First-principles data

rutile TiO2–GeO2 with (001) superlattice ordering, (m, n) = (7, 1) cation layers, stress σ = 0, SG C2/m, ideal rutile basis, a ≤ b by DFT-PBEsol (remark: not checked against measurements) -> lattice parameter a 4.575 Å, b-axis lattice constant 4.575 Å, c 2.936 Å, cell volume per formula unit 30.73 Å^3, maximum deviation from 90° of the angles between lattice vectors 0.2 degrees
wurtzite AlN with In on 25% of the cation sites, with the dopants filling whole columns along c, stress-free, Al36In12N48 cell by DFT-PBEsol (remark: not checked against measurements) -> lattice parameter a 3.214 Å, lattice parameter c 5.166 Å
hexagonal GaN (layered, basal planes fixed flat) with site occupancies of 8.33% Be (cation) and 8.33% O (anion), 0 GPa, Ga44Be4N44O4 quasirandom supercell, single configuration by DFT (LDA) (remark: not checked against measurements) -> lattice parameter a 3.235 Å, lattice parameter c 4.706 Å
polar orthorhombic (Pca21) ZrO2 with La on 6.25% of the cation sites and Nb on 6.25% of the cation sites, (001) film, +2% epitaxial strain, one Zr28La2Nb2O64 SQS supercell by r2SCAN+rVV10 (remark: not checked against measurements) -> lattice parameter a 5.399 Å, b lattice parameter 5.199 Å, lattice parameter c 5.061 Å
wurtzite ZnO with scandium substituted on 4.17% of cation sites and a compensating cation-vacancy concentration of 2.08% of cation sites, 0 GPa, Zn45Sc2O48 quasirandom supercell, single configuration by DFT-HSE06 -> lattice parameter a 3.264 Å, lattice parameter c 5.208 Å
Li-Ti co-doped wurtzite GaN with 4.17% Li and 8.33% Ti on the cation sites, 0 GPa, Ga42Ti4Li2N48 quasirandom supercell, single configuration by r2SCAN+rVV10 (remark: not checked against measurements) -> lattice parameter a 3.189 Å, lattice parameter c 5.171 Å
orthorhombic Pca2₁ Hf0.5Zr0.5O2, (011) film, +1% epitaxial strain, one Hf16Zr16O64 SQS supercell by DFT-PBEsol (remark: not checked against measurements) -> lattice parameter a 5.295 Å, b lattice parameter 5.035 Å, lattice parameter c 5.064 Å
WRh3 in P6_3/mmc, no. 194 by DFT-r2SCAN -> lattice parameter a 5.467 Å, c 4.341 Å [experiment: a = 5.453, c = 4.35 Å (MgCd3 type, ordered by annealing at 1200 C, X-ray diffraction)]
halite-type Ga0.75Sc0.25N with aluminum replacing 33.3% of the host cations, 0 GPa, Ga20Al16Sc12N48 quasirandom supercell, single configuration by DFT (LDA) -> lattice parameter a 4.204 Å
layered hexagonal (held flat) Al0.75Sc0.25N with In on 12.5% of the cation sites, stress-free, one quasi-random Al30Sc12In6N48 cell by DFT-PBEsol (remark: not checked against measurements) -> lattice parameter a 3.453 Å, lattice parameter c 4.347 Å
polar orthorhombic (Pca21) Hf0.5Zr0.5O2 with B on 12.5% of the cation sites and compensating vacancies on 3.12% of the O sites, stress-free, one quasi-random Hf14Zr14B4O62 cell by r2SCAN+rVV10 (remark: not checked against measurements) -> lattice parameter a 5.230 Å, b lattice parameter 5.097 Å, lattice parameter c 5.011 Å
wurtzite AlN alloyed with B at 16.7% of the cation sites, 0 GPa, Al40B8N48 quasirandom supercell, single configuration by DFT-PBEsol (remark: not checked against measurements) -> lattice parameter a 3.025 Å, lattice parameter c 4.849 Å
zinc blende Al0.75Sc0.25N with B on 4.17% of the cation sites, stress-free, one quasi-random Al34Sc12B2N48 cell by DFT-PBEsol (remark: not checked against measurements) -> lattice parameter a 4.463 Å
ZB AlN containing 6.25% zinc and 2.08% tungsten (cation basis), 0 GPa, Al44Zn3WN48 quasirandom supercell, single configuration by DFT (LDA) (remark: not checked against measurements) -> lattice parameter a 4.362 Å
wurtzite AlN with In on 4.17% of the cation sites and La on 4.17% of the cation sites, stress-free, one quasi-random Al44In2La2N48 cell by DFT-r2SCAN (remark: not checked against measurements) -> lattice parameter a 3.163 Å, lattice parameter c 5.066 Å
V in Im-3m by DFT-r2SCAN -> lattice parameter a 2.9824 Å [experiment: a = 3.024 Å (bcc)]
wurtzite Zn0.67Mg0.33O with lanthanum substituted on 12.5% of cation sites and a compensating cation-vacancy concentration of 6.25% of cation sites, 0 GPa, Zn23Mg16La6O48 quasirandom supercell, single configuration by DFT-r2SCAN (remark: not checked against measurements) -> lattice parameter a 3.336 Å, lattice parameter c 5.156 Å
wurtzite Al0.75Sc0.25N alloyed with Y at 16.7% of the cation sites, (0001) film, 0% epitaxial strain, one Al28Sc12Y8N48 SQS supercell by DFT (LDA) (remark: not checked against measurements) -> lattice parameter a 3.335 Å, lattice parameter c 4.969 Å
halite-type ZnO with calcium replacing 8.33% of the host cations, 0 GPa, Zn44Ca4O48 quasirandom supercell, single configuration by r2SCAN+rVV10 (remark: not checked against measurements) -> lattice parameter a 4.299 Å
wurtzite GaN alloyed with B at 8.33% of the cation sites, (0001) film, +3% epitaxial strain, one Ga44B4N48 SQS supercell by DFT-r2SCAN (remark: not checked against measurements) -> lattice parameter a 3.226 Å, lattice parameter c 5.031 Å
perovskite CaTiO3 with 5 Ti replaced by Zr in a supercell of 8 formula units, one quasirandom arrangement, vanishing stress tensor, sp. gr. P1, pseudocubic directions labeled so that a ≤ b ≤ c by DFT-PBEsol (remark: not checked against measurements) -> lattice parameter a 3.920 Å, b-axis lattice constant 3.927 Å, c 3.939 Å, cell volume per formula unit 60.61 Å^3, mean interoctahedral B–X–B bond angle 147.5 degrees, maximum deviation from 90° of the angles between lattice vectors 1.8 degrees
polar orthorhombic (Pca21) HfO2 with Sc on 9.38% of the cation sites and P on 9.38% of the cation sites, stress-free, one quasi-random Hf26Sc3P3O64 cell by DFT-PBEsol (remark: not checked against measurements) -> lattice parameter a 5.260 Å, b lattice parameter 5.004 Å, lattice parameter c 5.054 Å
polar orthorhombic (Pca21) ZrO2 with Sc on 3.12% of the cation sites and Ta on 3.12% of the cation sites, 0 GPa, Zr30ScTaO64 quasirandom supercell, single configuration by DFT-r2SCAN (remark: not checked against measurements) -> lattice parameter a 5.280 Å, b lattice parameter 5.064 Å, lattice parameter c 5.091 Å
polar orthorhombic (Pca21) HfO2 with In on 6.25% of the cation sites and compensating vacancies on 1.56% of the O sites, (001) film at -2% biaxial strain, one quasi-random Hf30In2O63 cell by DFT-PBEsol (remark: not checked against measurements) -> lattice parameter a 5.126 Å, b lattice parameter 4.927 Å, lattice parameter c 5.131 Å